Simulation summary

[LDA] W2TeO9 (Imma, #74), Imma ordering, 67% unlike pairs (remark: doubtful): harmonic average of the effective mass of holes over crystal directions = 1.746 mₑ
[LDA] B2 IrAl (Pm-3m, #221): ⟨v_F⟩ = 4.739 10⁵ m/s